According to r²SCAN+rVV10, a (33-1)-oriented surface of Cd1 Se3 Zn2 [#9] (terminated by Cd1 Se3 Zn2 over Cd1 Se3 Zn2) has a mean specific surface energy of 0.52 J/m^2 and a mean tensile surface stress τ (in-plane average) of 0.3 N/m.
According to DFT (r2SCAN), La5 O15 Ti4 [#165] has a total magnetic moment per atom of 0.04 μB/atom.